First-principles data

| Crystal | Case | Functional | Surface energy [J/m2] | observed |
|---|---|---|---|---|
| Mo (molybdenum) | (110) facet, 11.0 Å film | MACE-MPA-0 (machine-learned potential) | 2.77 | Mo (bcc, Im-3m): mean surface energy 2.2 J/m² |